First-principles data

At the LDA level, VAu3Te4 [P-43m] (remark: doubtful) shows a m_e* of 1.24 m_e.

According to HLE17, AgRb3I2 [Immm] (remark: doubtful) has a m_e* of 0.75 m_e.